First-principles data

compound	case	theory	W charge in Knizia's intrinsic atomic orbital scheme [e]	q(L-tart), IAO [e]	oxo ligand charge (IAO) [e]	IAO charge on the water ligand [e]	intrinsic atomic orbital (IAO) charge of the hydroxo ligand [e]	most positive IAO partial charge among the hydrogen atoms [e]
aqueous-phase [WO(C4H4O6)(OH)(H2O)]	distorted square pyramidal, doublet, ligand bound by 1 alcohol O and 1 carboxyl O, protonated at alcohol O and carboxyl O; ligand, in any protonation state: L-tartrate	ωB97M-V/SMD//B3LYP-D4 with no outer waters	1.95	-1.08	-0.68	0.25	-0.44	0.461